Calculated properties

## amorphous phase of InGaZnO₄ (270 K/ps quench), Ga atom (bonded to 4 O; 3.36 Å from the defect) at interstitial H (charge +1; as a hydroxyl; nearest metals Zn at 2.6 Å, In at 2.6 Å, In at 2.7 Å, Ga at 3.4 Å and Ga at 3.4 Å)
HSE06 on r2SCAN geometries results
remark: such values missed their lab check; a learned potential made the glass; the sign means little, as η is near 1
quadrupole coupling C_Q of ⁷¹Ga: 13.3 MHz

## In-Ga-O in the amorphous phase (In:Ga at. ratio 1:1), Ga atom (bonded to 5 O; 3.24 Å from the defect) at an O vacancy holding one H (charge -1; as H on metal; the missing O was bonded to 3 In; nearest metals In at 1.7 Å, In at 1.9 Å, In at 2.4 Å, Ga at 3.4 Å and In at 3.4 Å)
HSE06 on r2SCAN geometries results
remark: such values missed their lab check; a learned potential made the glass; metals trap two of the electrons, and in HSE06 such forms are almost never as stable as charge +1
quadrupole coupling C_Q of ⁷¹Ga: 18.8 MHz

## amorphous In-Ga oxide (In:Ga = 2:1), Ga atom (bonded to 5 O at 1.83 to 2.05 Å), defect-free, quenched sample 1
LAK on r2SCAN geometries results
remark: such values missed their lab check; a learned potential made the glass; the sign means little, as η is near 1
quadrupole coupling C_Q of ⁷¹Ga: 13.3 MHz

## amorphous indium gallium zinc oxide with an atomic ratio of In:Ga:Zn = 2:3:1, Ga atom (bonded to 4 O; to 5 O without the defect; 3.26 Å from the defect) at interstitial H (charge +1; as a hydroxyl; nearest metals Ga at 2.6 Å, Zn at 2.6 Å, Ga at 2.6 Å, Ga at 2.9 Å and Ga at 3.3 Å)
LAK on r2SCAN geometries results
remark: such values missed their lab check; a learned potential made the glass
quadrupole coupling C_Q of ⁷¹Ga: 17.0 MHz

## amorphous indium gallium zinc oxide with an atomic ratio of In:Ga:Zn = 1:2:1, Ga atom (bonded to 4 O; 2.93 Å from the defect) at an O vacancy (charge +2; the missing O was bonded to 2 Ga and 1 Zn; nearest metals Zn at 2.1 Å, Ga at 2.7 Å, Ga at 2.9 Å, Ga at 3.3 Å and Ga at 3.3 Å)
r2SCAN results
remark: such values missed their lab check; a learned potential made the glass; includes a lasting rearrangement of the glass
quadrupole coupling C_Q of ⁷¹Ga: -34.0 MHz
field-gradient asymmetry η: 0.49

## amorphous Ga₂O₃ (a-Ga₂O₃), Ga atom (neighbours O at 1.93, 1.94, 2.00 and 2.05 Å; H at 1.65 Å; nearest metal Ga at 2.96 Å; 1.65 Å from the defect) at an O vacancy holding one H (charge +1; as H on metal; the missing O was bonded to 3 Ga; nearest metals Ga at 1.7 Å, Ga at 1.8 Å, Ga at 2.4 Å, Ga at 3.0 Å and Ga at 3.1 Å)
HSE06 on r2SCAN geometries results
remark: such values missed their lab check; a learned potential made the glass; includes a lasting rearrangement of the glass
quadrupole coupling C_Q of ⁷¹Ga: 27.9 MHz
field-gradient asymmetry η: 0.39

## Ga-Zn-O in the amorphous phase (Ga:Zn at. ratio 2:1), Ga atom (bonded to 4 O at 1.86 to 1.89 Å), undefected host, quenched structure no. 1
LAK on r2SCAN geometries results
remark: such values missed their lab check; a learned potential made the glass
quadrupole coupling C_Q of ⁷¹Ga: -13.2 MHz

## Ga-Zn-O in the amorphous phase (Ga:Zn at. ratio 1:1), Ga atom (bonded to 4 O at 1.82 to 1.89 Å) (the highest in coupling of 3 such), undefected host, quenched structure no. 1
r2SCAN results
remark: such values missed their lab check; a learned potential made the glass
quadrupole coupling C_Q of ⁷¹Ga: 12.3 MHz
field-gradient asymmetry η: 0.05

## amorphous indium gallium zinc oxide with an atomic ratio of In:Ga:Zn = 2:1:1, Ga atom (bonded to 4 O; 2.65 Å from the defect) at interstitial H (charge +1; as a hydroxyl; nearest metals In at 2.5 Å, Ga at 2.7 Å, In at 2.7 Å, In at 2.8 Å and In at 3.1 Å)
r2SCAN results
remark: such values missed their lab check; a learned potential made the glass
quadrupole coupling C_Q of ⁷¹Ga: -18.3 MHz
field-gradient asymmetry η: 0.81

## amorphous indium gallium zinc oxide with an atomic ratio of In:Ga:Zn = 1:3:2, Ga atom (bonded to 4 O; 3.62 Å from the defect) at an O vacancy holding one H (charge -1; as H on metal; the missing O was bonded to 2 In, 1 Ga and 1 Zn; nearest metals Ga at 1.8 Å, In at 1.9 Å, Zn at 2.6 Å, In at 3.0 Å and Ga at 3.6 Å)
LAK on r2SCAN geometries results
remark: such values missed their lab check; a learned potential made the glass; it may ionize in a larger cell; metals trap two of the electrons, and in HSE06 such forms are almost never as stable as charge +1
quadrupole coupling C_Q of ⁷¹Ga: -17.2 MHz